Task: estimate the TM result for the (100) surface of SrMgPtGa2 (space group Imm2) (4.4 Å film) (remark: doubtful).
Answer: D(E) averaged from about 0.2 eV below to about 0.2 eV above E<sub>F</sub> 0.594 states/eV per atom

Task: estimate the DFT (PBEsol) result for Ir<sub>3</sub>B<sub>2</sub> (space group No. 43).
Answer: D(E) averaged from about 0.4 eV below to about 0.4 eV above E<sub>F</sub> 0.580 states/eV per atom

Q: What does DFT (PBEsol) give for Ti<sub>3</sub>CoSi<sub>2</sub> (space group No. 58)?
A: The Θ<sub>D</sub> (elastic) is 610.4 K.

Q: What does HSE06 hybrid DFT give for the Pd<sub>4</sub>As (001) surface (space group No. 114) (11.3 Å thick film) (remark: doubtful: it includes the strain energy of another functional's geometry)?
A: The surface energy γ is 1.48 J m-2.

Q: What does HSE06 hybrid DFT give for a neutral N vacancy in K2NaAg3C6N6 (space group P-31m) (36-atom cell, from the pure elements)?
A: The E<sub>f</sub> is 5.58 eV.

Q: What does r2SCAN meta-GGA give for the (100) surface of PdGa3 (space group Cmcm) (5.1 Å film)?
A: The average distance from each atom to its closest neighbor is 2.471 angstrom, the distance between the top and bottom atomic planes of the slab is 3.356 angstrom and the shortest interatomic distance is 2.423 angstrom.

Task: estimate the MACE-MPA-0 (machine-learned potential) result for the SrSc<sub>2</sub>In<sub>3</sub> (101) surface (space group No. 123) (3.5 Å thick film).
Answer: surface energy γ 0.97 J m-2

Task: estimate the r2SCAN meta-GGA result for LiSr<sub>3</sub>IrO<sub>6</sub> (space group No. 167).
Answer: maximum atom-resolved spin moment 0.957 Bohr magnetons